First-principles data

We ran TM on BaV2F6 (P-31m, trigonal) (remark: not the ground state) and found that its calculated band gap is 0.7 eV. We ran r²SCAN+rVV10 on TiSTe (P-3m1, trigonal) and found that its near-Fermi-level density of states (DOS, window half-width ≈ 0.2 eV) is 0.459 states/eV per atom. We ran DFT (r2SCAN) on CaIn2PbI3Br3 (P1) and found that its maximum zone-centre phonon frequency ω_max of the modelled cell is 184.1 cm^-1 and its ΔH_mix relative to CaIn2PbBr6 (R3) and CaIn2PbI6 (R3) is 3.943 meV atom⁻¹. When ordered GeS0.5Te0.5 (Cm, monoclinic) (ε_biax = +0.5% in the (001) plane) is calculated with PET-MAD-S 1.6 (machine-learned potential) (remark: doubtful: it relaxed to a cell whose proportions differ from the given one's by over 8%), the strain energy Es is 0.202 meV atom⁻¹ and the mean in-plane stress (negative in compression) is 0.233 GPa.